Ta2SbO6F3 [I222, #23]
functional: PBEsol
volume per atom: 15.2 Å³/atom

ZnBeS2 [Pna21, #33]
functional: HSE06
volume per atom: 16.9 Å³/atom